Computed values

crystal	space group	case	method	remark	result
GeNi2	P63/mmc	-	AM05	doubtful: the k-mesh, or the interpolation on it, may be too coarse	density of states within about 0.2 eV of the Fermi level 0.598 states/eV per atom
IrNiPtRu	Pmmm	-	DFT-PBEsol	-	density of states within about 0.2 eV of the Fermi level 1.621 states/eV per atom; mean Fermi velocity 2.936 10⁵ m/s
AgNi3Al4	P4/mmm	-	vdW-DF-C09	-	density of states within about 0.2 eV of the Fermi level 0.324 states/eV per atom
B4NbZr	P6/mmm	on the lattice of TiNbB4	DFT-r2SCAN	-	density of states within about 0.2 eV of the Fermi level 0.194 states/eV per atom; shear modulus (Hill average) 294.1 GPa; Young's modulus (Hill average) 702.0 GPa; elastic constant C11 761.7 GPa; elastic constant C12 148.3 GPa; elastic constant C13 245.5 GPa
Co6FeMn	P4/mmm	+2.4% biaxial strain in the (100) plane	DFT-PBE	-	density of states within about 0.2 eV of the Fermi level 1.462 states/eV per atom; spin polarisation near the Fermi level -19.15 %; largest spin moment on one atom 2.586 μB
BaNi2P2	I4/mmm	+1% biaxial strain in the (001) plane	DFT-PBE	-	density of states within about 0.2 eV of the Fermi level 0.729 states/eV per atom; energy relative to the unstrained cell 1.191 meV/atom; mean in-plane stress, positive in tension 1.115 GPa
Sr2HfRuO6	P4/mmm	-1.5% biaxial strain in the (110) plane	optB88-vdW	-	density of states within about 0.2 eV of the Fermi level 0.413 states/eV per atom; spin polarisation near the Fermi level -1.73 %; largest spin moment on one atom 0.537 μB
BaO6SrTa2	P4/mmm	on the lattice of BaSrRu2O6	DFT-PBE	doubtful	density of states within about 0.2 eV of the Fermi level 0.227 states/eV per atom
TaNbSe8	P422	+0.8% biaxial strain in the (001) plane	SCAN	-	density of states within about 0.2 eV of the Fermi level 0.246 states/eV per atom
HfN2Nb	P-6m2	on the lattice of TiNbN2	DFT-PBE	-	density of states within about 0.2 eV of the Fermi level 0.336 states/eV per atom; mean Fermi velocity 3.888 10⁵ m/s
AgIn	C2/m	+1.5% biaxial strain in the (001) plane	LDA (VWN)	-	density of states within about 0.2 eV of the Fermi level 0.323 states/eV per atom; mean Fermi velocity 11.89 10⁵ m/s
AlCu2Ni	F-43m	at 1.5 GPa	WC	-	density of states within about 0.2 eV of the Fermi level 0.396 states/eV per atom; mean Fermi velocity 8.159 10⁵ m/s